Crystal; Symmetry; System; Functional; Remark; Effective activation energy at 300 °C of diffusion by the Hf vacancy, formation plus migration (along c) [eV]; Effective activation energy at 300 °C of diffusion by the Si antisite-vacancy pair, formation plus migration (along c) [eV]; Effective activation energy at 300 °C of diffusion by the divacancy, formation plus migration (along c) [eV]; Effective activation energy at 300 °C of diffusion by the Hf interstitial, formation plus migration (along c) [eV]
HfSi2; Cmcm, orthorhombic; 0.2 at.% excess Hf; RPBE + dilute-defect thermodynamics; "the same calculation in r2SCAN missed its lab check on diffusion in compounds; a lower path may exist"; 6.82; 8.24; 4.03; 5.88